Computed values

1. bare anatase TiO2(101), ordered monolayer of the alcohol C18H38O (R-OH → RO* + H*, R = octadecyl, H* on a surface anion), 2.58 molecules per nm², 1 per cell: BEEF-vdW on rev-vdW-DF2 geometries (remark: this kind of calculation missed its lab check; such changes were mostly too negative; protons moved, so the layer isn't quite the equation's product) WF shift vs. uncoated substrate (flat-band vacuum-level step) -1.31 eV
2. amorphous SiO2 with 4.1 OH per nm², band of the bend of OH bonded to Si (mixed with the Si-O stretch of OH bonded to Si; motion of the slab's own bonds; the lower in wavenumber of 2 such; one mode per cell) at the reacting site before the step O-H* + SiH2I2 → O-SiH2I* + HI, 1.5 nm² cell: r2SCAN+rVV10 (remark: one small patch, and a learned potential made the glass; less sure, as it couples to atoms that were held) contribution of the assigned motion to the band 62 %
3. Mn at the coincidence interface of Cu(111) with W(110), one solute atom per 1.11 nm², matched at 10:8 surface cells, rotated by 5.3°, W strained by -0.3% and -2.3%: DFT (r2SCAN) (remark: not checked against measurements; an idealized interface, with no sites tried inside the W; the conductor would break within itself first) E(solute on W fracture surface) − E(substitutional solute in bulk Cu) -0.09 eV
4. (2×1)-reconstructed Si(100) with one H on every dimer atom after H→Br exchange of 3.4 per nm², 1.18 nm² cell: RPBE//r2SCAN+rVV10 (remark: r2SCAN+rVV10 missed its lab check on level shifts) change in the vacuum level from the unmodified surface, with potentials aligned deep in the slab 0.60 eV